DFT results

Ca2Cu4AlGe3 (space group C222, orthorhombic), Au_Cu defect (site 3 of 3), 1 in 12; DFT-r2SCAN; unit-cell edge length a: 5.736 Å; lattice parameter b: 5.739 Å; c-axis lattice parameter: 10.54 Å; mean distance between the dopant and its 5 nearest neighbours: 2.601 Å; volume change per atom: 1.571 %
SrNi4O8 (space group R-3m, rhombohedral), Al_O defect (site 2 of 2), 1 in 16; HISS; theoretical largest eigenvalue gap in the neighborhood of the Fermi level: 2.189 eV; theoretical HOMO-LUMO gap: 2.189 eV; net spin magnetic moment per cell: 9 μB; maximum local spin moment: 1.765 μB
MgB2C2 (space group Pnnm, orthorhombic), V_C^0 defect, 60-atom cell, from the pure elements; SevenNet-0 (machine-learned potential); E_f: 2.68 eV
YSc3In2N6 (space group P2/m, monoclinic), C_N defect (next to 4 In and 2 Sc), 1 in 12; DFT-r2SCAN; unit-cell edge length a: 5.732 Å; lattice parameter b: 3.273 Å; c-axis lattice parameter: 8.028 Å; mean distance between the dopant and its 6 nearest neighbours: 2.341 Å; volume change per atom: 1.060 %
CaTa2O6 (space group C2/m, monoclinic), (010)-oriented surface, 5.7 Å film; MACE-MPA-0+D3(BJ) (machine-learned potential); surface energy σ: 1.15 J m⁻²
Sc3TeSe (space group P21/m, monoclinic), (010)-oriented surface, 7.8 Å film; DFT-r2SCAN; theoretical bandgap: 0.00 eV
PMCA Cu2ZnSnS4, V_Cu^0 defect, 32-atom cell, from the pure elements; DFT-r2SCAN; E_f: 0.84 eV
Cs2AgIrCl6 (space group Fm-3m, cubic); PET-OMat-S (machine-learned potential); G_VRH: 6.56 GPa; VRH-averaged elastic modulus E: 18.25 GPa; C11: 31.09 GPa; C12: 25.90 GPa; C44: 11.99 GPa; isotropic Poisson ratio (VRH): 0.390
Sc4SbTe3 (space group I4/mmm), (100) surface, 5.8 Å film; DFT-HSE06; theoretical bandgap: 0.00 eV
InGaAl6P4As4 (space group Imm2, orthorhombic); PET-OMat-S+D3(BJ) (machine-learned potential); longitudinal wave velocity of the polycrystalline aggregate: 5.971 km s⁻¹; polycrystalline shear wave velocity: 3.319 km s⁻¹; Debye temperature from elastic wave velocities: 392.3 K
K2PdCd2Cl8 (space group C2/m, monoclinic); GW (G₀W₀@r2SCAN); theoretical bandgap: 4.32 eV
FeSn2 (space group Fmmm, orthorhombic); AM05; DOS near E_F (about ±0.4 eV): 0.571 states/eV per atom; maximum local spin moment: 1.653 μB; vs measured: FeSn2 (C16 (CuAl2 type), I4/mcm): ordered moment 1.64 μB (for Fe, 5 K)
MgTi4N5 (space group Immm, orthorhombic); DFT-r2SCAN; atomic volume: 9.5 A^3/atom
CoPt2Pd (space group P4/mmm, tetragonal), (110)-oriented surface, 5.7 Å film; DFT-PBEsol; electron work function: 5.33 eV
Np2Rh2In (space group P4/mbm, tetragonal); DFT-PBEsol; unit-cell edge length a: 7.480 Å; c-axis lattice parameter: 3.548 Å; D_calc: 13.30 g cm⁻³; mean nearest-neighbor separation: 2.773 Å; smallest interatomic separation: 2.748 Å
RuWO5 (space group Pmma, orthorhombic); r2SCAN+rVV10; atomic volume: 12.9 A^3/atom